| crystal | space group | functional | result |
|---|---|---|---|
| Ti-Mn-Co compound Ti5Mn4Co | P4/mmm, tetragonal | DFT-r2SCAN | density of electronic states g(E) within roughly 0.2 eV on either side of the Fermi level 0.919 states/eV per atom |
| Cr2Pd2AgAu3 | Fmmm | DFT (LDA) | density of electronic states g(E) within roughly 0.2 eV on either side of the Fermi level 0.572 states/eV per atom; spin polarisation in the vicinity of the Fermi level 78.71 %; maximum site-projected spin moment 3.571 μ_B |